Calculations on Rb2CuInH4 (space group Amm2) with r2SCAN meta-GGA yield a volume of 21.8 Å³ per atom. Calculations on CsCdScTe3 (space group Cmcm) with r2SCAN+rVV10 yield a computed band gap of 1.30 eV. Calculations on Li2CoRhO4 (space group Pmc2_1) with r2SCAN+U yield a magnetic moment of 0.00 μB/atom. Calculations on RbNi3HgS2 (space group R-3m) with DFT (PBEsol) yield a magnetic moment of 0.00 μB/atom. With r2SCAN+rVV10, we obtain for LiIO2F2 (space group P21) a volume of 13.5 Å³ per atom. Calculations on Li5Cd3 (space group P63/mcm) with r2SCAN+rVV10 yield a volume of 19.2 Å³ per atom. Calculations on delafossite CuCoO2 (temperature: 300) with Boltzmann equation in PET-MAD, on a structure that the potential relaxed and DFT didn't yield an off-diagonal share of the lattice thermal conductivity at 300 K in an MLIP-based BTE calculation of 0.0 %, a MLIP-BTE ratio of four-phonon to total scattering for heat-conducting modes at T = 300 K of 11 % and a MLIP-BTE mean free path Λ50 at 50% thermal conductivity accumulation at 300 K of 125.8 nm. Calculations on InAlSb2 (space group P-4m2) (start: r²SCAN) with G0W0@r2SCAN yield a minimum direct gap from r²SCAN-based G₀W₀ of 1.38 eV and a ΔEg (direct minus fundamental, G0W0 from r²SCAN) of 0.00 eV. With r2SCAN+rVV10, we obtain for sodium bismuth disulfide (NaBiS2) (space group Cccm) an electron DOS mass of 0.46 m_e, an effective electron mass mn* in the direction of lowest mass of 0.17 m_e, a largest principal value of the conduction-band effective mass tensor of 2.37 m_e, a splitting between the lowest and next conduction bands at the conduction band minimum of 0.20 eV, a density of states effective mass of holes mdh of 0.56 m_e and a lowest hole effective mass in any crystal direction of 0.16 m_e. Calculations on AgNbCl6 (space group C2) with r2SCAN+rVV10 yield a volume of 25.9 Å³ per atom. With r2SCAN+rVV10, we obtain for RbLiCl2 (space group P4/nmm) a low-frequency dielectric constant of 6.3. With r2SCAN+rVV10, we obtain for NbO2Cl (space group Ama2) a volume of 18.2 Å³ per atom.